First-principles data

rev-vdW-DF2 gives a single chlorine solute atom on a substitutional site 2.1 Å below the (111) surface of copper a Δz of Cl from the topmost clean-surface atoms (positive outward) of -2.08 Å, an off-site displacement of Cl of 0.02 Å, a nearest Cl–Cu separation of 2.59 Å, a Bader net atomic charge Q(Cl) of -0.55 e and a maximum host-atom displacement Δr_max of 0.21 Å.